crystal	case	functional	remark	midgap formation energy [eV]	equilibrium charge state for a mid-gap Fermi level [e]	formation energy (charge +1, Fermi level at VBM) [eV]	formation energy (charge 0, Fermi level at VBM) [eV]
orthorhombic MoO3	K_i, using elemental reference phases for the atomic chemical potentials	HSE06 hybrid DFT	a lower state may be missing; not checked against measurements	-0.88	1	-2.61	0.60